{"compound": "2H-tin(IV) sulfide", "space_group": "P-3m1", "system": "ε_biax = -3% in the (0001) plane, all other strains zero", "method": "PBE+D3(BJ)", "average nearest-neighbour interatomic distance [Å]": 2.551, "shortest S–neighbor distance in the first coordination shell [Å]": 2.551, "distance from sulfur to the furthest atom in its first coordination sphere [Å]": 2.551}
{"compound": "alpha-diplatinum silicide", "system": "[100]–[001] shear strain: +2.25%", "method": "DFT (PBEsol)", "average nearest-neighbour interatomic distance [Å]": 2.441, "shortest Pt–neighbor distance in the first coordination shell [Å]": 2.441, "distance from platinum to the furthest atom in its first coordination sphere [Å]": 2.971}
{"compound": "RbBiS2", "space_group": "R-3m", "system": "fixed RbYS2 cell", "method": "DFT (PBEsol)", "average nearest-neighbour interatomic distance [Å]": 2.903, "⟨d_NN⟩ (Bi site, 6-fold coordination) [Å]": 2.805}
{"compound": "MoAg", "space_group": "Pmma", "system": "fixed MoIr cell", "method": "DFT (PBEsol)", "average nearest-neighbour interatomic distance [Å]": 2.614, "⟨d_NN⟩ (Ag site, 12-fold coordination) [Å]": 2.743}
{"compound": "CaGa", "space_group": "Cmcm", "system": "fixed CaSi cell", "method": "DFT (PBEsol)", "average nearest-neighbour interatomic distance [Å]": 2.752}
{"compound": "GaAlBAs3", "space_group": "P3m1", "system": "ε_biax = +3% in the (11-20) plane, all other strains zero", "method": "DFT (PBEsol)", "average nearest-neighbour interatomic distance [Å]": 2.299, "shortest Al–neighbor distance in the first coordination shell [Å]": 2.426, "distance from aluminum to the furthest atom in its first coordination sphere [Å]": 2.514}
{"compound": "potassium hydride", "space_group": "Fm-3m", "system": "fixed RbH cell", "method": "DFT (PBEsol)", "average nearest-neighbour interatomic distance [Å]": 2.963, "⟨d_NN⟩ (K site, 6-fold coordination) [Å]": 2.963}
{"compound": "vacancy-ordered double perovskite rubidium hexachlorozirconate", "space_group": "Fm-3m", "system": "fixed Rb2TiCl6 cell", "method": "DFT (r2SCAN)", "average nearest-neighbour interatomic distance [Å]": 2.699, "⟨d_NN⟩ (Zr site, 6-fold coordination) [Å]": 2.462}
{"compound": "B2 LuAu", "space_group": "Pm-3m", "system": "ε_biax = +3% in the (001) plane, all other strains zero", "method": "DFT (PBEsol)", "average nearest-neighbour interatomic distance [Å]": 3.073, "shortest Au–neighbor distance in the first coordination shell [Å]": 3.073, "distance from gold to the furthest atom in its first coordination sphere [Å]": 3.073}
{"compound": "Pt3Cu", "space_group": "P-6m2", "system": "fixed Ru3Cu cell", "method": "DFT (PBEsol)", "average nearest-neighbour interatomic distance [Å]": 2.548, "⟨d_NN⟩ (Pt site, 12-fold coordination) [Å]": 2.661}
{"compound": "D022 titanium trialuminide", "space_group": "I4/mmm", "system": "uniaxial [001] strain of +1.6%, laterally clamped", "method": "DFT (PBEsol)", "average nearest-neighbour interatomic distance [Å]": 2.698, "shortest Ti–neighbor distance in the first coordination shell [Å]": 2.698, "distance from titanium to the furthest atom in its first coordination sphere [Å]": 2.892}